Calculated properties

InCoGaF6 in C2 by r²SCAN+rVV10 → magnetic moment per atom 0.33 Bohr magnetons per atom